When MnSb7 (space group R-3m) is calculated with r²SCAN, the largest atomic moment is 4.13 μB, the magnetisation is 0.22 T, the size of the spin polarisation at Fermi level is 38 % and the lead of parallel spins over the best other order is 88 meV per magnetic atom.

We ran r2SCAN+U+rVV10 on RbKFe2Si2O8 (space group P21, monoclinic) and found that its largest atomic moment is 3.81 μB, its magnetisation is 0.00 T and its lead of parallel spins over the best other order is -6.8 meV per magnetic atom.

When Re2Al3Si (space group P4mm) is calculated with r²SCAN, the largest atomic moment is 0.31 μB, the magnetisation is 0.09 T, the size of the spin polarisation at Fermi level is 62 % and the lead of parallel spins over the best other order is 8 meV per magnetic atom.

When the Mn-Fe-Rh compound MnFe2Rh3 (space group P-3m1, trigonal) is calculated with r²SCAN, the largest atomic moment is 3.93 μB, the magnetisation is 1.96 T, the size of the spin polarisation at Fermi level is 3 % and the lead of parallel spins over the best other order is 67 meV per magnetic atom.